Task: estimate the r²SCAN ΔSCF result for Ti on Hf's site next to a vacancy of Hf in HfSiO4 (I41/amd) (charge 0, atom: Hf with 7 O at 1.96 to 2.23 Å, 3.7 Å from the defect) (remark: such values missed their lab check, which had only other elements; the frozen core may make Hf's shifts 10 to 20% too large).
Answer: Hf 4f binding energy shift with respect to the pristine bulk -0.28 eV, Hf 4f initial-state CLS vs. defect-free bulk -0.35 eV and final-state term of the Hf 4f CLS (referenced to the defect-free bulk) 0.07 eV

Q: What does HSE06 ΔSCF give for a Hf atom (bonded to 5 O at 1.96 to 2.82 Å and 1 Si at 3.02 Å; 1.9 Å from the defect's centre; 0.6 Å into the amorphous SiO2 from the SiO2/HfO2 interface nearest the channel's upper face) at an O vacancy (charge 0; 0.1 Å into the amorphous SiO2 from the SiO2/HfO2 interface nearest the channel's upper face) in a stack of HfO2/SiO2 on Si(001) (remark: atoms' shifts narrowly missed their lab check; one small model of the interface; without the defect, a final state kept from drawing electrons into an empty level; a final state kept from drawing electrons into an empty level; the frozen core made Hf's shifts 21% too large in test molecules)?
A: The change in the same atom's Hf 4f binding energy on introducing the defect is -0.21 eV.

Task: estimate the LAK ΔSCF on r²SCAN geometries result for a Hf atom (bonded to 6 O at 1.98 to 2.69 Å and 1 F at 2.13 Å; bonded to the added F; 3.0 Å into the monoclinic HfO2(010) from the electrode's outer plane) at interstitial F (1.9 Å into the monoclinic HfO2(010) from the electrode's outer plane) in a stack of monoclinic HfO2(010) film contacted on both sides by Pt(111) (remark: atoms' shifts narrowly missed their lab check; one small model of the interface; the shift's zero is unsure by a few tenths of an eV; the frozen core made Hf's shifts 21% too large in test molecules).
Answer: Hf 4f CLS vs. the average BE 3–5.5 Å from the metal in defect-free m-HfO2(010) -0.17 eV

Q: What does PBEsol ΔSCF on HSE06+D3(BJ) geometries give for a Hf atom (bonded to 6 O at 1.98 to 2.34 Å; 2.4 Å from the defect's centre; 2.5 Å into the amorphous HfO2 from the interface) at an O vacancy (charge +2; 1.5 Å into the amorphous HfO2 from the interface) in a stack of single-layer WSe2 with an amorphous HfO2 overlayer (remark: atoms' shifts narrowly missed their lab check; one small model of the interface; includes a wider rearrangement of the stack; the frozen core made Hf's shifts 21% too large in test molecules)?
A: The ΔEB(Hf 4f) referenced to the average line position inside the a-HfO2 layer without the defect is 0.20 eV, the initial-state contribution to the Hf 4f core-level shift relative to the mean line position inside defect-free amorphous HfO2 is 0.21 eV and the final-state term in ΔEB(Hf 4f), taking the interior mean of the defect-free amorphous HfO2 as zero is -0.01 eV.